formula  space group  theory  result
orthorhombic disilver sulfide (Ag2S)  P212121  DFT (r2SCAN)  mean Ag Bader volume 17.4 Å^3; mean S Bader volume 20.0 Å^3
SrCa3Ir  C2/m  DFT (r2SCAN)  unscreened intraband plasma energy 2.64 eV; smallest principal value of unscreened ħω_p 2.46 eV; first (lowest) plasmon energy 8.81 eV; −ε_1/ε_2 at 633 nm 0.64; solar absorptance of an opaque sample 42 %; visible light transmission (VLT) through a 10 nm film 50 %
rhombohedral sodium thallium iron fluoride Na2TlFeF6  R3  r2SCAN+U  net spin moment 0.0 μB per atom
orthorhombic Y5Ni2In4 intermetallic  Pbam  DFT (r2SCAN)  plasma frequency ω_p 2.89 eV; root mean square (RMS) electron velocity on the Fermi surface 3.43 ×10⁵ m/s; bulk resistivity × electron mean free path 22.6 ×10⁻¹⁶ Ω m²; minimum unscreened plasma frequency 1.64 eV; maximum plasma frequency 4.06 eV; figure of merit ρλ along the optimal transport axis 13.1 ×10⁻¹⁶ Ω m²
AcV3(BO3)4  R3  r2SCAN+U  depth of the opposite-spin VBM below the overall VBM 1.51 eV; fully spin-polarised energy range at the bottom of the conduction band 1.18 eV
monoclinic Zr2RhCu intermetallic  P21/m  DFT (r2SCAN)  plasma frequency ω_p 2.98 eV; root mean square (RMS) electron velocity on the Fermi surface 3.30 ×10⁵ m/s; bulk resistivity × electron mean free path 19.9 ×10⁻¹⁶ Ω m²; minimum unscreened plasma frequency 2.81 eV; maximum plasma frequency 3.16 eV; figure of merit ρλ along the optimal transport axis 17.6 ×10⁻¹⁶ Ω m²
orthorhombic radium lanthanum copper telluride RaLaCuTe3  Cmcm  r2SCAN+rVV10  ΔE_hull 0.0 meV atom⁻¹; atomisation energy per atom 4.42 eV per atom; density 6.58 g cm⁻³; formation enthalpy with spin-orbit coupling -1.488 eV per atom
monoclinic Y3Pt4Al7 intermetallic  C2/m  DFT (r2SCAN)  G 51.7 GPa; E-modulus 136 GPa; Poisson's coefficient ν 0.32; density 8.04 g cm⁻³; bulk modulus −V(∂P/∂V) 122 GPa; elastic anisotropy index Aᵁ 0.39
monoclinic potassium silver tin selenide K2Ag2SnSe4  P2/c  r2SCAN+rVV10  valence-band separation E_v1 − E_v2 0.00 eV
trigonal TiCr3Ge2C2  P3m1  DFT (r2SCAN)  formation enthalpy -0.3 eV per atom
Na3Sr2UTe6  C2/m  r2SCAN+rVV10 shifted to the HSE06 gap  RI (long-wavelength limit) 2.64; optical dielectric constant 6.99; refractive index n (λ = 589 nm) 2.68; long-wavelength birefringence 0.060; refractive-index anisotropy at 589 nm 0.223; threshold energy for direct absorption of 1 per micrometer 1.46 eV
orthorhombic nickel platinum antimonide Ni5Pt2Sb  Fmmm  DFT (r2SCAN)  3d orbital population per Ni atom (occupied states) 8.9; occupied Ni 3d band center relative to the Fermi level -1.94 eV; 5d orbital population per Pt atom (occupied states) 9.0; occupied Pt 5d band center relative to the Fermi level -3.76 eV; 5s orbital population per Sb atom (occupied states) 1.6; occupied Sb 5s band center relative to the Fermi level -11.13 eV
tetragonal lanthanum rhodium silver antimonide La2Rh4AgSb3  P-4m2  DFT (r2SCAN)  wavelength at the reflectance minimum 630 nm; dip reflectivity R_dip 45 %
triclinic vanadium tungsten oxide V5W3O20  P-1  r2SCAN+U  elastic constant C44 58.2 GPa; elastic constant C55 36.8 GPa; elastic constant C66 57.0 GPa; elastic constant C14 -9.5 GPa; elastic constant C15 0.6 GPa; elastic constant C16 0.8 GPa
tetragonal MgTiPd6 intermetallic  P4/mmm  DFT (r2SCAN)  imaginary part of the interband dielectric function at 3 eV 16; imaginary part of the interband dielectric function at 5 eV 5.4
monoclinic Ba2ScMg2Bi4 intermetallic  C2/m  r2SCAN+rVV10  elastic constant C44 24.9 GPa; elastic constant C55 25.3 GPa; elastic constant C66 27.3 GPa; elastic constant C15 1.0 GPa; elastic constant C25 -4.1 GPa; elastic constant C35 4.6 GPa